Computed values

ordered Hf0.5Zr0.5O2 (#7), F_O-Ta_Hf pair, ferroelectric orthorhombic phase with alternating (001) planes of Hf and Zr, q = -2, at the O site neighboring 2 Hf at 2.13–2.25 Å and 2 Zr at 2.13–2.26 Å by DFT (r2SCAN) => Bader charge on a single Zr atom at 3.0 Å from the defect centre 2.67 e, mean Bader charge per atom for 2 O atoms lying 3.2 Å from the defect center -1.33 e, Bader charge on a single O atom at 3.3 Å from the defect centre -1.31 e, Bader charge on a single Zr atom at 3.4 Å from the defect centre 2.43 e, Bader charge on a single O atom at 3.5 Å from the defect centre -1.34 e, Bader charge on a single Hf atom at 3.6 Å from the defect centre 2.37 e